{"compound": "CoSn(SO4)2", "space_group": "P-1", "method": "r2SCAN+U", "principal EFG component V_zz at the Co site [×10²¹ V/m²]": 8.61, "EFG asymmetry parameter η at the Co site": 0.74, "magnitude of the Co quadrupole coupling constant [MHz]": 87.5, "Co NQR frequency ν_NQR (highest line) [MHz]": 17.6, "principal EFG component V_zz at the Sn site [×10²¹ V/m²]": -7.53, "EFG asymmetry parameter η at the Sn site": 0.08}
{"compound": "SrMg4Al intermetallic", "space_group": "Pmma", "method": "r2SCAN", "principal EFG component V_zz at the Sr site [×10²¹ V/m²]": 3.23, "EFG asymmetry parameter η at the Sr site": 0.35, "magnitude of the Sr quadrupole coupling constant [MHz]": 23.8, "Sr NQR frequency ν_NQR (highest line) [MHz]": 3.93, "principal EFG component V_zz at the Al site [×10²¹ V/m²]": -1.15, "EFG asymmetry parameter η at the Al site": 0.01}
{"compound": "PbTe2 (lead telluride)", "space_group": "Pnnm", "method": "r2SCAN+rVV10", "principal EFG component V_zz at the Pb site [×10²¹ V/m²]": 4.80, "EFG asymmetry parameter η at the Pb site": 0.39, "principal EFG component V_zz at the Te site [×10²¹ V/m²]": 67.3, "EFG asymmetry parameter η at the Te site": 0.22}
{"compound": "KAgSO4", "space_group": "P31c", "method": "r2SCAN", "principal EFG component V_zz at the S site [×10²¹ V/m²]": -0.53, "EFG asymmetry parameter η at the S site": 0.00, "magnitude of the S quadrupole coupling constant [MHz]": 0.891, "S NQR frequency ν_NQR (highest line) [MHz]": 0.445}
{"compound": "CrNi6Cu intermetallic", "space_group": "P4/mmm", "method": "r2SCAN", "principal EFG component V_zz at the Cr site [×10²¹ V/m²]": 0.30, "EFG asymmetry parameter η at the Cr site": 0.00, "magnitude of the Cr quadrupole coupling constant [MHz]": 1.08, "Cr NQR frequency ν_NQR (highest line) [MHz]": 0.542, "principal EFG component V_zz at the Cu site [×10²¹ V/m²]": 0.97, "EFG asymmetry parameter η at the Cu site": 0.00}
{"compound": "Gd2Mn3Sb4S12", "space_group": "P-1", "method": "r2SCAN", "principal EFG component V_zz at the Gd site [×10²¹ V/m²]": -5.64, "EFG asymmetry parameter η at the Gd site": 0.57, "magnitude of the Gd quadrupole coupling constant [MHz]": 173, "Gd NQR frequency ν_NQR (highest line) [MHz]": 91.1}
{"compound": "Y2ScZnC (yttrium scandium zinc carbide)", "space_group": "P4/mmm", "method": "r2SCAN", "principal EFG component V_zz at the Y site [×10²¹ V/m²]": -20.5, "EFG asymmetry parameter η at the Y site": 0.07, "principal EFG component V_zz at the Sc site [×10²¹ V/m²]": -14.6, "EFG asymmetry parameter η at the Sc site": 0.00, "magnitude of the Sc quadrupole coupling constant [MHz]": 77.6, "Sc NQR frequency ν_NQR (highest line) [MHz]": 16.6}
{"compound": "Rb2LaCeSe4 (rubidium lanthanum cerium selenide)", "space_group": "P2/m", "method": "r2SCAN+rVV10", "principal EFG component V_zz at the La site [×10²¹ V/m²]": 4.54, "EFG asymmetry parameter η at the La site": 0.08, "magnitude of the La quadrupole coupling constant [MHz]": 22.6, "La NQR frequency ν_NQR (highest line) [MHz]": 4.84}
{"compound": "K2Ce2VS6 (potassium cerium vanadium sulfide)", "space_group": "C2/m", "method": "r2SCAN+rVV10", "principal EFG component V_zz at the K site [×10²¹ V/m²]": -2.03, "EFG asymmetry parameter η at the K site": 0.11, "magnitude of the K quadrupole coupling constant [MHz]": 2.96, "K NQR frequency ν_NQR (highest line) [MHz]": 1.48, "principal EFG component V_zz at the V site [×10²¹ V/m²]": -1.96, "EFG asymmetry parameter η at the V site": 0.36}
{"compound": "ZnGaON", "space_group": "Pca21", "method": "r2SCAN", "principal EFG component V_zz at the Zn site [×10²¹ V/m²]": -4.90, "EFG asymmetry parameter η at the Zn site": 0.28, "magnitude of the Zn quadrupole coupling constant [MHz]": 14.5, "Zn NQR frequency ν_NQR (highest line) [MHz]": 4.27, "principal EFG component V_zz at the Ga site [×10²¹ V/m²]": 6.65, "EFG asymmetry parameter η at the Ga site": 0.06}
{"compound": "CaP15 (calcium phosphide)", "space_group": "P-1", "method": "r2SCAN+rVV10", "principal EFG component V_zz at the Ca site [×10²¹ V/m²]": -2.04, "EFG asymmetry parameter η at the Ca site": 0.72, "magnitude of the Ca quadrupole coupling constant [MHz]": 2.01, "Ca NQR frequency ν_NQR (highest line) [MHz]": 0.407}
{"compound": "KReH2Cl8", "space_group": "P-1", "method": "r2SCAN+rVV10", "principal EFG component V_zz at the K site [×10²¹ V/m²]": -0.54, "EFG asymmetry parameter η at the K site": 0.80, "magnitude of the K quadrupole coupling constant [MHz]": 0.792, "K NQR frequency ν_NQR (highest line) [MHz]": 0.436, "principal EFG component V_zz at the Re site [×10²¹ V/m²]": -17.5, "EFG asymmetry parameter η at the Re site": 0.16}
{"compound": "RaAgF6 (radium silver fluoride)", "space_group": "R-3m", "method": "r2SCAN", "principal EFG component V_zz at the Ag site [×10²¹ V/m²]": 0.36, "EFG asymmetry parameter η at the Ag site": 0.00, "principal EFG component V_zz at the Ra site [×10²¹ V/m²]": -1.21, "EFG asymmetry parameter η at the Ra site": 0.00, "principal EFG component V_zz at the F site [×10²¹ V/m²]": 21.9, "EFG asymmetry parameter η at the F site": 0.15}
{"compound": "Mg2Cu2Ge (magnesium copper germanide)", "space_group": "C2/c", "method": "r2SCAN", "principal EFG component V_zz at the Mg site [×10²¹ V/m²]": -1.10, "EFG asymmetry parameter η at the Mg site": 0.93, "magnitude of the Mg quadrupole coupling constant [MHz]": 5.27, "Mg NQR frequency ν_NQR (highest line) [MHz]": 1.41, "principal EFG component V_zz at the Cu site [×10²¹ V/m²]": 3.39, "EFG asymmetry parameter η at the Cu site": 0.38}
{"compound": "C15H10Cl2O", "space_group": "P-1", "method": "r2SCAN+rVV10", "principal EFG component V_zz at the O site [×10²¹ V/m²]": -17.4, "EFG asymmetry parameter η at the O site": 0.15, "magnitude of the O quadrupole coupling constant [MHz]": 10.7, "O NQR frequency ν_NQR (highest line) [MHz]": 3.21}
{"compound": "La3P2O", "space_group": "Pnma", "method": "r2SCAN", "principal EFG component V_zz at the O site [×10²¹ V/m²]": -0.18, "EFG asymmetry parameter η at the O site": 0.45, "magnitude of the O quadrupole coupling constant [MHz]": 0.113, "O NQR frequency ν_NQR (highest line) [MHz]": 0.033}